Computed values

Calculations on Al$_6$N$_2$P$_3$As (Cm) with PET-OMat-S (machine-learned potential) yield a lowest q = 0 optical phonon frequency ν$_{opt}$ (minus sign if imaginary) of 111.4 cm⁻¹.